Calculations on the (11-20) facet of Au5In2Sb2 [P-3m1, #164] (4.1 Å film) with DFT-r2SCAN yield a surface energy γ of 0.54 J m-2.

With rVV10, we obtain for the (101) facet of manganese aluminum [P4/mmm, #123] (12.8 Å film) (remark: doubtful: it includes the strain energy of another functional's geometry) a surface energy γ of 1.96 J m-2.

With DFT-PBEsol, we obtain for the neutral Vac_Pt defect (site 1 of 3) in AgPt5 [P4/mmm, #123] (24-atom cell, Pt-rich) a ΔEf of 0.72 eV.

With mBEEF, we obtain for PdRh2Sn [I4/mmm, #139] a N(E) within ~0.2 eV of EF of 1.254 states/eV per atom and an average electron speed at the Fermi level of 2.776 10⁵ m/s.

Calculations on the (11-20) facet of Ga4PdRh2Y [R-3m, #166] (10.5 Å film) with DFT-r2SCAN yield an average nearest-neighbor distance ⟨dNN⟩ of 2.558 angstrom, a film thickness t from the outermost nuclear positions of 8.826 angstrom and a shortest nearest-neighbor distance of 2.444 angstrom.

With PET-OMat-S (machine-learned potential), we obtain for Cd substituting for In (next to 4 P) in In3Ga3P2As4 [P3m1] (1 in 9) a substitution energy of 0.62 eV.

Calculations on C6NbTa4Ti [P3m1, #156] with DFT (LDA) yield a N(E) within ~0.4 eV of EF of 0.327 states/eV per atom.

With DFT-HSE06, we obtain for the Ga_Zn defect (site 2 of 3) in GeIn3Sr2Zn4 [C222, #21] (1 in 12) a substitution energy of -0.27 eV.

Calculations on the Li_Bi defect in rhombohedral BFO [R3c, #161] (1 in 8) with DFT-r2SCAN yield a lattice parameter a of 5.521 angstrom, a lattice constant c of 13.82 angstrom, an average of the 6 shortest interatomic distances from the doping site of 2.345 angstrom and a lattice volume change on a per-atom basis of -2.367 %.

Calculations on S5Se3V4 [Cm, #8] with rVV10 yield an average distance from Se to its 3 nearest neighbors of 2.518 angstrom and an average distance from S to its 3 nearest neighbors of 2.376 angstrom.

With DFT-r2SCAN, we obtain for BaBr3CaCl4Cs4I [Amm2, #38] an electron effective mass of 0.40 m_e.

Calculations on the (010) facet of Pd2SiYb [Pnma, #62] (3.4 Å film) with DFT-r2SCAN yield a vacuum work function of 4.43 eV.

Calculations on K2O4OsRb [I-4m2, #119] with r²SCAN+rVV10 (remark: doubtful: the run may have ended in a false, metastable or unconverged electronic or spin state) yield a theoretical band gap of 0.00 eV.

With DFT-PBEsol, we obtain for Ag5In2Sn2 [P-1, #2] a K0 of 79 GPa.

Calculations on the P_As defect in AsS2Sc4Si [P2/m, #10] (1 in 4) with r²SCAN-L yield a N(E) within ~0.4 eV of EF of 0.287 states/eV per atom.

Calculations on Se substituting for S (next to 1 Zn) in Zn2In2S5 [R3m] (1 in 20) with BEEF-vdW (remark: doubtful: it includes the strain energy of another functional's geometry) yield a substitution energy of 0.37 eV.

With rev-vdW-DF2, we obtain for Ga2Al3P4Sb [Imm2] a theoretical largest energy gap near the Fermi level of 0.781 eV and a theoretical HOMO-LUMO gap of 0.781 eV.

With DFT-PBEsol, we obtain for FePt5Zn4 [P4/mmm, #123] an E_form of -0.49 eV/atom.

Calculations on a neutral Pt vacancy in MgTiPtPd [F-43m] (32-atom cell) with TM yield a N(E) within ~0.4 eV of EF of 0.740 states/eV per atom.

With DFT-PBEsol, we obtain for the neutral Li_i defect in lithium arsenide [P63/mmc, #194] (24-atom cell) (remark: doubtful) a cell spin magnetic moment of 0.259 μ_B and a maximum local spin moment of 0.005 μ_B.

Calculations on the (110) surface of Sc2CrF8 [C2/m] (15.3 Å film) with N12 yield a magnetic moment per atom of 0.36 μB/atom.

Calculations on InPdSr [Pnma, #62] with r²SCAN+SOC yield a N(E) within ~0.4 eV of EF of 0.504 states/eV per atom.

With DFT-r2SCAN, we obtain for the (100) facet of IrTa [Pmma, #51] (13.7 Å film) a surface energy γ of 2.38 J m-2.

Calculations on the Si_N defect (next to 4 In) in GaIn4N5 [I-4, #82] (1 in 15) with SCAN+rVV10 yield a cell spin magnetic moment of 1.074 μ_B and a maximum local spin moment of 0.165 μ_B.